DFT results

ωB97X-D3(BJ) run on gaseous B(SH)⁻, doublet, anion of: (sulfanyl)boron finished: distance between B and S = 1.815 Å
r²SCAN run on monoclinic hafnium oxide in #14, nitrogen dopant on an oxygen site complexed with a sulfur dopant on an oxygen site, +1 charge state, on the oxygen site with 3 hafnium neighbors between 2.04 and 2.14 Å (remark: such values missed their lab check) finished: initial-state O 1s core-level binding energy shift relative to the pristine crystal for an atom 2.6 Å from the defect center = 0.24 eV, initial-state O 1s BE shift vs. pristine bulk (one atom at 2.7 Å from the defect center, lower-valued of 2 distinct environments there) = 0.06 eV, O 1s BE shift vs. defect-free bulk in the initial-state approximation (single atom 2.7 Å from the defect centre, higher-valued of 2 environments at this distance) = 0.24 eV, initial-state O 1s core-level binding energy shift relative to the pristine crystal for an atom 2.9 Å from the defect center = 0.47 eV, initial-state O 1s BE shift vs. pristine bulk (one atom at 3.1 Å from the defect center, lower-valued of 2 distinct environments there) = 0.05 eV, O 1s BE shift vs. defect-free bulk in the initial-state approximation (single atom 3.1 Å from the defect centre, higher-valued of 2 environments at this distance) = 0.15 eV
HSE06 on r2SCAN geometries run on amorphous In-Ga-Zn oxide (In:Ga:Zn = 1:3:2), Zn atom (bonded to 5 O at 1.93 to 2.38 Å), defect-free, quenched sample 3 (remark: such values missed their lab check; a learned potential made the glass) finished: ⁶⁷Zn quadrupole coupling constant (C_Q) = 17.5 MHz
PBE0-D3(BJ)//ωB97X-D3(BJ) run on gas-phase dissociative ionization e⁻ + TiCl3(acac) → TiCl3 + acac⁺ (rearranged) + 2 e⁻, acac: acetylacetonato (remark: not checked against measurements) finished: thermodynamic threshold (T = 0 K) = 12.11 eV
LAK on r2SCAN geometries run on non-crystalline In–Ga–Zn oxide with [In]:[Ga]:[Zn] = 1:1:4, O atom (bonded to 1 Ga and 3 Zn; to 1 In, 1 Ga and 2 Zn without the defect; 3.53 Å from the defect) at interstitial H (charge +1; as a hydroxyl; nearest metals Zn at 2.3 Å, Zn at 2.4 Å, Zn at 2.4 Å, Zn at 2.6 Å and Zn at 2.7 Å) (remark: such values missed their lab check; a learned potential made the glass; includes a lasting rearrangement of the glass) finished: ¹⁷O NMR quadrupolar coupling parameter C_Q = 2.94 MHz
r2SCAN+rVV10 run on Ru (0001), bare, reaction Hf(NMe2)4 → C8H23HfN4* + H* (by C-H scission; Hf(NMe2)4 = tetrakis(dimethylamido)hafnium) at a full inhibitor layer of pivalic acid (bound by tBuCOOH → C5H9O2* + ½ H2; 3.8 per nm²), less one molecule per cell,, supercell area of 1.57 nm² (remark: not checked against measurements; the inhibitors move aside, over an unknown barrier) finished: apparent activation energy relative to the separated reactants = -0.38 eV, energy barrier with respect to the adsorbed state = 0.81 eV, ΔE‡ shift of the TS level by the inhibitor (inhibited − uninhibited, best site on each) = 3.20 eV, reaction energy to the adsorbed products, relative to the separated reactants = -0.88 eV
RPBE run on Tl3Ca in #221 finished: lattice parameter a = 4.991 Å [expt.: a = 4.79 Å (L1_2)]
HSE06 ΔSCF on r2SCAN+rVV10 geometries run on α-cristobalite SiO2(101) with 4.9 single silanols per nm², surface O atom (bonded to Si, and to Si of the adsorbate; 0.1 Å above the adsorbate-free surface's top heavy atom) beside the adsorbed product of the step O-H* + Si2Cl6 → O-Si(SiCl3)Cl2* + HCl (SiCl3 = trichlorosilyl), coverage 0.61 per nm² (remark: its lab check passed, but had no case like this; the product may have lower forms) finished: O 1s XPS binding energy referred to the vacuum level of the surface before adsorption and calibrated to a single measured peak = 538.20 eV, O 1s core-level shift with respect to the substrate line = 0.25 eV